Computed values

According to r2SCAN, AgAuSn₈ in #21 (remark: doubtful: the cell and its end members may not have kept one structure) has an E_mix (ref. AuSn₄ and AgSn₄, both Ccce) of 1.682 meV per atom.